DFT results

ZrSi2 (Cmcm), interstitial Ar, most stable site, Ar taken from Ar gas; r2SCAN+rVV10 on rescaled r2SCAN geometries (remark: not checked against measurements); E_sol (no ZPE): 8.08 eV; solution energy including r2SCAN zero-point energy: 8.12 eV
clean Rh(111) surface, band of the symmetric C-H stretch of CH3 bonded to O (one mode per cell) at the reacting site before the step OMe* → O* + CH3* (earlier: OMe is adsorbed alone), 1.0 nm² surface cell; rev-vdW-DF2; average length of the stretching bonds: 1.102 Å